| crystal | system | theory | remark | result |
|---|---|---|---|---|
| regular O atom near the interface of amorphous SiO2 on β-Ga2O3(-201) | 3.1 Å into the amorphous SiO2 from interface 2, total charge +1, reaction: O-H → H on another O, sought towards the channel's middle | HISS | one path at one site in one model; not checked against measurements | forward barrier 0.41 eV; reverse barrier 1.11 eV; reaction energy (final less initial state) -0.69 eV |
| undercoordinated Si atom with three C neighbours near the interface of 4H-SiC/SiO2 on the polar faces of the 4H-SiC | 0.8 Å into the 4H-SiC from interface 1, the Si face, (0001), of 4H-SiC against SiO2, total charge 0, reaction: Si• + NH3 → Si-NH2 + H | HSE06 | one path at one site in one model; an end point may not be fully relaxed; more than one step, with one saddle converged; the path dips below its start; not checked against measurements | forward barrier 2.17 eV |
| a Si dangling bond (backed by two Si and one O) near the interface of SiO2 on Si0.75Ge0.25(001) strained to Si | 0.7 Å into the Si0.75Ge0.25 from interface 2, total charge 0, reaction: Si-H → bare Si + H in a nearby bond | r2SCAN | one path at one site in one model; the same calculation in HSE06 missed its lab check | forward barrier 2.86 eV; reverse barrier 0.75 eV; reaction energy (final less initial state) 2.10 eV |
| O vacancy near the interfaces of HfO2 over SiO2 on Si(001) | 2.1 Å into the amorphous SiO2 from interface 3, the second interface of SiO2 with HfO2, total charge 0, reaction: Si-Si + H2 → Si-H + H-Si | r2SCAN | one path at one site in one model; not checked against measurements | forward barrier 1.56 eV; reverse barrier 3.39 eV; reaction energy (final less initial state) -1.83 eV |
| V_S near the a-Al2O3/1L-MoS2 interface | 1.5 Å into the monolayer MoS2 from interface 1, total charge 0, reaction: the S vacancy + H2 → 2 H on its cations | HSE06+D3(BJ) | one path at one site in one model; a lower spin state wasn't relaxed; not checked against measurements | forward barrier 0.53 eV; reverse barrier 1.05 eV |
| near-interface Si dangling bond (back bonds: 2 N, 1 O) in Si2N2O on Si(001) | 3.4 Å into the amorphous Si2N2O from interface 2, total charge 0, reaction: Si-H → bare Si + H on a nearby anion | HSE06 | one path at one site in one model; a route with other bond changes is lower; not checked against measurements | forward barrier 2.94 eV; reverse barrier 0.36 eV |
| N dangling bond bonded to two Al and one Ga, close to the interface of SiO2 on polar Al0.25Ga0.75N faces | 0.8 Å into the Al0.25Ga0.75N from interface 2, the N face, (000-1), of Al0.25Ga0.75N against SiO2, total charge 0, reaction: N• + H2 → N-H + H | LC-ωPBE | one path at one site in one model; not checked against measurements | forward barrier 0.15 eV; reverse barrier 0.81 eV; reaction energy (final less initial state) -0.66 eV |
| regular As-As bond near the Al2O3/As-terminated In0.5Ga0.5As(001) interface | 1.2 Å into the In0.5Ga0.5As from interface 2, the lower As-terminated (001) face of In0.5Ga0.5As against Al2O3, total charge 0, reaction: As-As + H2O → As-OH + H-As | HSE06 | one path at one site in one model; an end point may not be fully relaxed; more than one step, with one saddle converged; the path dips below its start; not checked against measurements | forward barrier 0.66 eV |
| a regular Si-Si bond near the interface of SiO2 on Si(001) (model 3) | 1.6 Å into the Si from interface 1, total charge 0, reaction: Si-Si + HF → Si-F + H-Si | RPBE | one path at one site in one model; an end point may not be fully relaxed; not checked against measurements | forward barrier 1.79 eV; reverse barrier 1.80 eV; reaction energy (final less initial state) -0.02 eV |
| N3≡Ga• dangling bond near the SiO2/GaN polar-face interfaces | 0.7 Å into the GaN from interface 1, the Ga face, (0001), of GaN against SiO2, total charge 0, reaction: among the atoms of Ga• + HCl, a step that breaks O-H and forms Ga-Cl | r2SCAN | one path at one site in one model; a more direct path may be much lower; a doubtful saddle; no saddle lies above both ends; not checked against measurements | forward barrier 0.89 eV |
| normal O site near the interface of an amorphous HfO2 film on amorphous InGaZnO4 | 0.1 Å into the amorphous InGaZnO4 from interface 2, total charge +1, reaction: O-H → H on another O, sought towards the channel's middle | r2SCAN | one path at one site in one model; not checked against measurements | forward barrier 0.95 eV; reverse barrier 1.00 eV; reaction energy (final less initial state) -0.05 eV |
| O vacancy near the interface of SiO2 on relaxed Si0.25Ge0.75(001) | 0.1 Å into the Si0.25Ge0.75 from interface 1, total charge 0, reaction: Si-Si + H2 → Si-H + H-Si | r2SCAN | one path at one site in one model; the reactants have a lower arrangement; not checked against measurements | forward barrier 1.50 eV; reaction energy (final less initial state) -0.18 eV |